First-principles data

Nb2Ta2Si3Ge (Pm), (001)-plane biaxial strain: +1.5%; GGA-PBEsol; DOS near EF (about ±0.2 eV) 0.453 states/eV per atom; strain energy 3.820 meV atom⁻¹; average of the two in-plane principal stresses (tension taken as positive) 2.277 GPa
SnHfSe4 (Cmmm); GGA-PBE; a-axis length 9.004 Å; b-axis lattice constant 9.207 Å; unit cell dimension c 3.982 Å; ρ 6.167 g cm⁻³; average nearest-neighbor distance ⟨dNN⟩ 2.668 Å